Simulation summary

compound & symmetry & functional & result \\
\hline
rhombohedral CoHfF₆ & R-3, no. 148 & r²SCAN+U & mean phonon frequency (Co) 225 cm-1; mean phonon frequency (Hf) 164 cm-1; mean phonon frequency (F) 290 cm-1 \\
trigonal Ba₃Ag₂Zn₂P₄ & P-3m1, no. 164 & r²SCAN+rVV10 & mean phonon frequency (Ba) 91 cm-1; mean phonon frequency (Ag) 106 cm-1; mean phonon frequency (Zn) 112 cm-1; mean phonon frequency (P) 224 cm-1 \\
triclinic BaCa₂Si₃O₉ & P-1, no. 2 & r²SCAN & mean phonon frequency (Ba) 100 cm-1; mean phonon frequency (Ca) 211 cm-1; mean phonon frequency (Si) 585 cm-1; mean phonon frequency (O) 487 cm-1 \\
monoclinic GeSi₂As₃ & C2/m, no. 12 & r²SCAN+rVV10 & mean phonon frequency (Ge) 193 cm-1; mean phonon frequency (Si) 342 cm-1; mean phonon frequency (As) 168 cm-1 \\